{"formula": "Ti4CuNi", "sg": "P4/mmm", "xc": "HISS", "calculated band gap Eg [eV]": 0.00}
{"formula": "tetragonal CoCu2In2PtZr2", "sg": "P-4m2", "xc": "HISS", "magnetization M [μ_B/atom]": 0.22}
{"formula": "La2Ir3NiP4", "sg": "P-4m2", "xc": "BLYP", "calculated band gap Eg [eV]": 0.00}
{"formula": "cubic FeW3 intermetallic", "sg": "Fm-3m", "xc": "DFT-LDA", "formation enthalpy [eV atom⁻¹]": 0.16}
{"formula": "orthorhombic aluminum selenide Al2Se3", "sg": "Pna21", "case": "at 6 GPa", "xc": "HSE", "calculated direct band gap [eV]": 1.730, "expt.": "Al2Se3 (wurtzite, P63mc) at ambient pressure: band gap = 3.1 eV (298 K)"}
{"formula": "KClF6", "sg": "R-3m", "xc": "HSE", "formation enthalpy [eV atom⁻¹]": -1.07}
{"formula": "orthorhombic scandium bismuth oxide ScBiO4", "sg": "Cmmm", "case": "biaxially strained by -0.5% in the (010) plane", "xc": "GGA-PBEsol", "calculated band gap Eg [eV]": 0.25}
{"formula": "Pd6NiAl", "sg": "P4/mmm", "xc": "PET-OMat-S (machine-learned potential)", "V/N [Å³ per atom]": 14.6}
{"formula": "tetragonal ReCoIn intermetallic", "sg": "I4mm", "xc": "MACE-MPA-0 (machine-learned potential)", "C44 [GPa]": 63.37, "Poisson's ratio νH in the Hill approximation": 0.318, "polycrystalline P-wave velocity [km s⁻¹]": 4.294, "isotropic aggregate VS [km s⁻¹]": 2.219, "Debye temperature from elastic constants [K]": 300.3}
{"formula": "monoclinic Co2Pt3Pd2 intermetallic", "sg": "C2/m", "case": "ferromagnetic order", "xc": "optB88-vdW", "near-Fermi-level density of states (DOS, window half-width ≈ 0.4 eV) [states/eV per atom]": 1.188, "spin polarisation near the Fermi level [%]": -38.84, "maximum spin magnetic moment on a single atom [μ_B]": 1.941}
{"formula": "monoclinic AlAsIn3N3", "sg": "Pm", "case": "biaxially strained by +1.2% in the (100) plane", "xc": "r²SCAN", "calculated band gap Eg [eV]": 0.00}
{"formula": "hexagonal Mg3La3Pt2Ag intermetallic", "sg": "P-62m", "xc": "OFR2", "near-Fermi-level density of states (DOS, window half-width ≈ 0.2 eV) [states/eV per atom]": 0.766}
{"formula": "monoclinic Ti2Fe3Co2 intermetallic", "sg": "Cm", "xc": "GGA-PBEsol", "remark": "doubtful", "volumetric mass density [g cm⁻³]": 7.615, "nearest-neighbor distance averaged over all atoms [Å]": 2.427, "unit cell dimension a [Å]": 16.46, "cell length b [Å]": 4.005, "length of lattice vector c [Å]": 2.538, "lattice parameter β (conventional cell) [°]": 96.60}
{"formula": "NiRhF6", "sg": "P-31c", "xc": "MACE-MPA-0 (machine-learned potential)", "modulus of rigidity (Hill average) [GPa]": 34.63, "E_Hill [GPa]": 81.11, "C11 [GPa]": 78.01, "C12 [GPa]": 16.93, "C13 [GPa]": 23.67, "C33 [GPa]": 86.66}
{"formula": "rhombohedral titanium indium chloride TiInCl6", "sg": "R-3", "xc": "DFT-LDA", "incompressibility [GPa]": 40}
{"formula": "AlAsSiS", "sg": "P3m1", "case": "+1% biaxial strain in the (0001) plane", "xc": "PBEsol+D3(BJ)", "threshold energy for strong absorption (10 per micrometer) [eV]": 2.215, "reflectance at 589 nm [%]": 33.71, "refractive index at 589 nm": 3.727, "extinction coefficient k at 589 nm": 0.379, "refractive index at 193 nm": 1.614, "extinction coefficient k at 193 nm": 2.927}
{"formula": "rhombohedral cadmium mercury zinc telluride Cd2HgZn2Te5", "sg": "R3m", "case": "R3m atomic arrangement with 10% mixed pairs", "xc": "PET-OMat-S (machine-learned potential)", "V/N [Å³ per atom]": 33.7}
{"formula": "tetragonal CaNPb2Sb", "sg": "P4/mmm", "xc": "GGA-PBEsol", "V/N [Å³ per atom]": 23.9}
{"formula": "orthorhombic cadmium strontium molybdenum oxide CdSr2MoO5", "sg": "Immm", "xc": "GGA-PBEsol", "V/N [Å³ per atom]": 15.7}
{"formula": "CO2", "sg": "P42/mnm", "case": "started as P42/mnm", "xc": "HSE06+D3", "calculated band gap Eg [eV]": 8.32}
{"formula": "hexagonal NbAu2 intermetallic", "sg": "P6/mmm", "case": "biaxially strained by +2% in the (0001) plane", "xc": "rMS-RPBEl", "near-Fermi-level density of states (DOS, window half-width ≈ 0.2 eV) [states/eV per atom]": 0.316, "strain energy [meV atom⁻¹]": 17.26, "mean in-plane normal stress in the tension-positive convention [GPa]": 8.077}
{"formula": "orthorhombic Hf2N2Se", "sg": "Immm", "xc": "GGA-PBEsol", "remark": "without LO-TO splitting", "ω_max(Γ) [cm-1]": 676}
{"formula": "trigonal S5SnTeV2", "sg": "P3m1", "case": "biaxially strained by +0.5% in the (0001) plane", "xc": "PBEsol+DMFT", "long-time d-shell moment in the paramagnet (maximum over sites) [μ_B]": 0.670, "maximum equal-time d-shell moment [μ_B]": 1.912, "quasi-particle mass in units of the bare band mass": 1.618}
{"formula": "tetragonal palladium silver germanide Pd2AgGe", "sg": "P4/mmm", "xc": "PBEsol+SOC", "remark": "doubtful: it includes the strain energy of another functional's geometry", "formation enthalpy [eV atom⁻¹]": -0.24}